DFT results

* 2H-MoS2 (P63/mmc), Sb on Mo's site: r2SCAN+rVV10 d_min(Sb–S), q = 0 2.49 Å, Sb dopant offset from the lattice site at q = 0 0.09 Å, d_min(Sb–S), q = -1 2.49 Å, Sb dopant offset from the lattice site at q = -1 0.07 Å
* CH3C* on Al/Sc-terminated Al3Sc(111), lateral cell area: 1.16 nm²: rev-vdW-DF2 (remark: the surface itself rearranges; at best metastable in rev-vdW-DF2) work function Φ at 10.3 nm⁻² 3.36 eV
* bare W(110) slab, reaction PhNMe2 → C8H10N* + H* (by C-H scission; PhNMe2 = N,N-dimethylaniline), slab cell with a surface area of 1.13 nm²: optB88-vdW//r2SCAN+rVV10 (remark: r2SCAN+rVV10 missed its lab check on barriers) transition-state energy relative to the adsorbed state 0.90 eV, apparent activation energy relative to the separated reactants -2.09 eV
* wurtzite ZnO (No. 186), Si_Zn: HSE06 (remark: a further charge may be stable) upper limit of the stable charge-state range 2 e, lower end of the stable charge-state range 0.00 e
* reaction Ru(EtCp)2* → Ru(cyclo[C(CHCH3)CHCHCHCH])(EtCp)* + H* on Ru(0001) precovered with 5.0 O per nm², lateral cell area: 1.59 nm²: optB88-vdW//rev-vdW-DF2 (remark: the same calculation in rev-vdW-DF2 missed its lab check on clean surfaces' barriers; the barrier may be too high, as the path starts above the reactants' lowest state) activation energy from the adsorbed reactant 0.81 eV, change in apparent activation energy relative to the clean surface, both measured from the gas phase 0.26 eV
* Pbca Hf0.5Zr0.5O2 doped with 3.12% Ge on the cation sublattice plus 1.56% uncompensated vacancies on the O sublattice, fully relaxed, single Zr16Hf15GeO63 SQS: LDA (remark: not checked against measurements) energy relative to the polar orthorhombic Pca2_1 phase -8.2 meV per formula unit
* the aqueous equilibrium [Mo(OH)(H2O)5]²⁺ ⇌ [Mo(OH)2(H2O)4]⁺ + H⁺: LC-ωPBE-D3(BJ)/SMD//B3LYP-D4 with no outer waters and a literature proton hydration energy (remark: the same calculation in ωB97M-V/SMD missed its lab check; the method's mean absolute error on like measurements is 4.1 log units) dissociation constant (pKa, 25 °C) 4.5
* a-Ga2O3, O atom (bonded to 3 Ga at 1.88 to 1.90 Å) (the 3rd highest in coupling of 3 such), sample 1, generated by quenching, no defect introduced: r2SCAN (remark: such values missed their lab check; a learned potential made the glass; the sign means little, as η is near 1) ¹⁷O quadrupolar coupling constant C_Q -3.28 MHz, η (EFG) 0.90
* Al incorporated on an interfacial Sc lattice site in a commensurate Al3Sc(111)/Ti(0001) heterostructure, substituting for Sc 3.6 Å from the interface plane, one antisite atom per 0.87 nm², matched at 1:4 surface cells, rotated by 0°, Ti strained by -1.6% and -1.6%: r2SCAN (remark: not checked against measurements; an idealized interface, with no sites tried inside the Ti) ΔE_seg from a substitutional site in bulk Al3Sc (negative = attractive) 0.00 eV
* gas-phase reaction BMe2Et → BHMe2 + C2H4: transition-state theory on CCSD(T)//ωB97M-V (remark: not checked against measurements) log10 k∞ (s⁻¹) at 200 °C -4.6, log10 k∞ (s⁻¹) at 300 °C -1.6, log10 k∞ (s⁻¹) at 400 °C 0.5
* TiN (No. 225), S diffusing interstitially, stable configuration: substitutional S on the N sublattice plus the ejected N atom: RPBE on rescaled r2SCAN geometries (remark: not checked against measurements; the small cell strains the interstitial, raising its energy; the small cell strains the saddle, raising its energy) migration energy for three-dimensional diffusion excluding zero-point energy 2.69 eV, migration energy E_m for three-dimensional diffusion including r2SCAN ZPE 2.67 eV
* aluminum (110) surface, bare before adsorption, with 4.4 × 10¹⁴ Br atoms/cm² adsorbed, reaction 1/2 Br2(g) → Br(surface), A = 0.90 nm² per surface cell: RPBE//r2SCAN+rVV10 (remark: r2SCAN+rVV10 missed its lab check) mean energy of reaction for building up this coverage from zero -1.69 eV, ΔE_r averaged over the coverage interval starting at 2.2 nm⁻² and ending at this coverage -1.61 eV
* (0001) face of beta-Si3N4 carrying 6.0 NH2 sites and 6.0 NH sites per nm², band of the symmetric N-H stretch of weakly hydrogen-bonded NH2 bonded to Si (one mode per cell) at the reacting site after the step N-MoCl4* + NH3 → N-MoCl3(NH2)* + HCl (earlier: MoCl5 binds at N-H and loses Cl as HCl; one surface proton had also moved), A_cell = 1.5 nm²: rev-vdW-DF2 (remark: the product may have lower forms) mean bond distance of the stretching bonds 1.024 Å
* H adsorbed on the Co/Si-terminated CoSi(100) surface with 14.1 preadsorbed Si atoms per nm², lateral cell area: 1.56 nm²: r2SCAN+rVV10//rev-vdW-DF2 (remark: the same calculation in rev-vdW-DF2 missed its lab check on clean surfaces; the slab's lower magnetic state isn't used; the clean surface's cell may differ in width) change in adsorbate binding energy from the clean surface (positive = weakened, negative = strengthened) -0.20 eV
* gas-phase dissociative ionization e⁻ + MoMeF4 → MoMeF3 + F⁺ + 2 e⁻: CCSD(T)//ωB97X-D3(BJ) (remark: not checked against measurements) 0 K thermochemical threshold energy 21.43 eV
* clean (-111) surface of monoclinic HfO2, ordered monolayer of the thiol C7H8S (R-SH → RS* + H*, R = benzyl, H* on a surface anion), molecules packed at 4.58 per nm², 2 to a cell: rev-vdW-DF2 (remark: this kind of calculation missed its lab check; such changes were mostly too negative; protons moved, so the layer isn't quite the equation's product) work function shift relative to the uncoated surface, from the vacuum potential step in the absence of band bending -0.82 eV